TlBi2 [P6/mmm], r2SCAN lattice parameters and atomic positions by LAK + Boltzmann transport with a constant mean free path (remark: not checked against measurements; without dispersion, so weakly bound layers or chains may lie too far apart; the lattice has imaginary phonons at 295 K in one or more functionals) → orbital contribution to the transverse MR ratio (3-axis avg., B·λ = 100 T·nm) 1.8 %, orbital contribution to the transverse MR ratio (3-axis avg., B·λ = 1000 T·nm) 36 %, three-axis-averaged longitudinal orbital magnetoresistance at Bλ = 100 T·nm 0.56 %, three-axis-averaged longitudinal orbital magnetoresistance at Bλ = 1000 T·nm 8.4 %
PtPb4 [P4/nbm], r2SCAN structure by r²SCAN+SOC + Boltzmann transport with a constant mean free path (remark: not checked against measurements) → orbital contribution to the transverse MR ratio (3-axis avg., B·λ = 100 T·nm) 3.3 %, orbital contribution to the transverse MR ratio (3-axis avg., B·λ = 1000 T·nm) 84 %, three-axis-averaged longitudinal orbital magnetoresistance at Bλ = 100 T·nm 1.5 %, three-axis-averaged longitudinal orbital magnetoresistance at Bλ = 1000 T·nm 28 %
V3CP [Cmcm], DFT-r2SCAN optimised structure, a0 < c0 < b0 by HSE06 + Boltzmann transport with a constant mean free path (remark: not checked against measurements) → orbital contribution to the transverse MR ratio (3-axis avg., B·λ = 100 T·nm) 1.2 %, orbital contribution to the transverse MR ratio (3-axis avg., B·λ = 1000 T·nm) 32 %, three-axis-averaged longitudinal orbital magnetoresistance at Bλ = 100 T·nm 0.54 %, three-axis-averaged longitudinal orbital magnetoresistance at Bλ = 1000 T·nm 12 %
Ti3AuH3 [Pm-3n], r2SCAN lattice parameters and atomic positions by r²SCAN + Boltzmann transport with a constant mean free path (remark: not checked against measurements) → orbital contribution to the transverse MR ratio (3-axis avg., B·λ = 100 T·nm) 1.5 %, orbital contribution to the transverse MR ratio (3-axis avg., B·λ = 1000 T·nm) 39 %, three-axis-averaged longitudinal orbital magnetoresistance at Bλ = 100 T·nm 0.29 %, three-axis-averaged longitudinal orbital magnetoresistance at Bλ = 1000 T·nm 3.1 %
Nb5Se4 [I4/m], r2SCAN lattice parameters and atomic positions by HSE06 + Boltzmann transport with a constant mean free path (remark: not checked against measurements) → orbital contribution to the transverse MR ratio (3-axis avg., B·λ = 100 T·nm) 2.6 %, orbital contribution to the transverse MR ratio (3-axis avg., B·λ = 1000 T·nm) 61 %, three-axis-averaged longitudinal orbital magnetoresistance at Bλ = 100 T·nm 1.4 %, three-axis-averaged longitudinal orbital magnetoresistance at Bλ = 1000 T·nm 23 %
Hf5Pd9P7 [Amm2], DFT-r2SCAN optimised structure, a0 < c0 < b0 by PBEsol + Boltzmann transport with a constant mean free path (remark: not checked against measurements) → orbital contribution to the transverse MR ratio (3-axis avg., B·λ = 100 T·nm) 3.4 %, orbital contribution to the transverse MR ratio (3-axis avg., B·λ = 1000 T·nm) 74 %, three-axis-averaged longitudinal orbital magnetoresistance at Bλ = 100 T·nm 1.3 %, three-axis-averaged longitudinal orbital magnetoresistance at Bλ = 1000 T·nm 25 %
inverse perovskite Ba3PbO, r2SCAN lattice parameters and atomic positions by HSE06 + Boltzmann transport with a constant mean free path (remark: not checked against measurements; without dispersion, so weakly bound layers or chains may lie too far apart; its Fermi surface is small, so slight doping could change this greatly; it has a gap, or nearly one, in some functional, so may be no metal) → orbital contribution to the transverse MR ratio (3-axis avg., B·λ = 100 T·nm) 23 %, orbital contribution to the transverse MR ratio (3-axis avg., B·λ = 1000 T·nm) 590 %, three-axis-averaged longitudinal orbital magnetoresistance at Bλ = 100 T·nm 3.4 %, three-axis-averaged longitudinal orbital magnetoresistance at Bλ = 1000 T·nm 14 %
Ca3Hg2 [P4/mbm], r2SCAN structure by PBEsol + Boltzmann transport with a constant mean free path (remark: not checked against measurements) → orbital contribution to the transverse MR ratio (3-axis avg., B·λ = 100 T·nm) 4.3 %, orbital contribution to the transverse MR ratio (3-axis avg., B·λ = 1000 T·nm) 62 %, three-axis-averaged longitudinal orbital magnetoresistance at Bλ = 100 T·nm 1.7 %, three-axis-averaged longitudinal orbital magnetoresistance at Bλ = 1000 T·nm 19 %
Lu5Sn3 [P63/mcm], r2SCAN structure by PBEsol + Boltzmann transport with a constant mean free path (remark: not checked against measurements) → orbital contribution to the transverse MR ratio (3-axis avg., B·λ = 100 T·nm) 3.3 %, orbital contribution to the transverse MR ratio (3-axis avg., B·λ = 1000 T·nm) 59 %, three-axis-averaged longitudinal orbital magnetoresistance at Bλ = 100 T·nm 1.5 %, three-axis-averaged longitudinal orbital magnetoresistance at Bλ = 1000 T·nm 21 %
TaReSi [P-62m], r2SCAN structure by r²SCAN+SOC + Boltzmann transport with a constant mean free path (remark: not checked against measurements) → orbital contribution to the transverse MR ratio (3-axis avg., B·λ = 100 T·nm) 1.7 %, orbital contribution to the transverse MR ratio (3-axis avg., B·λ = 1000 T·nm) 40 %, three-axis-averaged longitudinal orbital magnetoresistance at Bλ = 100 T·nm 0.82 %, three-axis-averaged longitudinal orbital magnetoresistance at Bλ = 1000 T·nm 14 %
Nb4N5 [I4/m], r2SCAN lattice parameters and atomic positions by r²SCAN + Boltzmann transport with a constant mean free path (remark: not checked against measurements) → orbital contribution to the transverse MR ratio (3-axis avg., B·λ = 100 T·nm) 0.80 %, orbital contribution to the transverse MR ratio (3-axis avg., B·λ = 1000 T·nm) 28 %, three-axis-averaged longitudinal orbital magnetoresistance at Bλ = 100 T·nm 0.17 %, three-axis-averaged longitudinal orbital magnetoresistance at Bλ = 1000 T·nm 4.8 %
CsCl-type CaPd [Pm-3m], r2SCAN lattice parameters and atomic positions by LAK + Boltzmann transport with a constant mean free path (remark: not checked against measurements) → orbital contribution to the transverse MR ratio (3-axis avg., B·λ = 100 T·nm) 1.1 %, orbital contribution to the transverse MR ratio (3-axis avg., B·λ = 1000 T·nm) 38 %, three-axis-averaged longitudinal orbital magnetoresistance at Bλ = 100 T·nm 0.048 %, three-axis-averaged longitudinal orbital magnetoresistance at Bλ = 1000 T·nm 0.59 %
Hf2Ga3 [Fdd2], at the r2SCAN equilibrium geometry, lattice constants ordered c < a < b by PBEsol + Boltzmann transport with a constant mean free path (remark: not checked against measurements) → orbital contribution to the transverse MR ratio (3-axis avg., B·λ = 100 T·nm) 1.5 %, orbital contribution to the transverse MR ratio (3-axis avg., B·λ = 1000 T·nm) 38 %, three-axis-averaged longitudinal orbital magnetoresistance at Bλ = 100 T·nm 0.56 %, three-axis-averaged longitudinal orbital magnetoresistance at Bλ = 1000 T·nm 15 %
Nb4NiSi [P4/mcc], r2SCAN lattice parameters and atomic positions by r²SCAN + Boltzmann transport with a constant mean free path (remark: not checked against measurements) → orbital contribution to the transverse MR ratio (3-axis avg., B·λ = 100 T·nm) 3.9 %, orbital contribution to the transverse MR ratio (3-axis avg., B·λ = 1000 T·nm) 79 %, three-axis-averaged longitudinal orbital magnetoresistance at Bλ = 100 T·nm 1.7 %, three-axis-averaged longitudinal orbital magnetoresistance at Bλ = 1000 T·nm 25 %
SrIrGe3 [I4mm], r2SCAN lattice parameters and atomic positions by HSE06 + Boltzmann transport with a constant mean free path (remark: not checked against measurements) → orbital contribution to the transverse MR ratio (3-axis avg., B·λ = 100 T·nm) 0.68 %, orbital contribution to the transverse MR ratio (3-axis avg., B·λ = 1000 T·nm) 28 %, three-axis-averaged longitudinal orbital magnetoresistance at Bλ = 100 T·nm 0.20 %, three-axis-averaged longitudinal orbital magnetoresistance at Bλ = 1000 T·nm 8.4 %
Hf4NiP [P4/mcc], r2SCAN lattice parameters and atomic positions by PBEsol + Boltzmann transport with a constant mean free path (remark: not checked against measurements) → orbital contribution to the transverse MR ratio (3-axis avg., B·λ = 100 T·nm) 4.5 %, orbital contribution to the transverse MR ratio (3-axis avg., B·λ = 1000 T·nm) 100 %, three-axis-averaged longitudinal orbital magnetoresistance at Bλ = 100 T·nm 1.9 %, three-axis-averaged longitudinal orbital magnetoresistance at Bλ = 1000 T·nm 30 %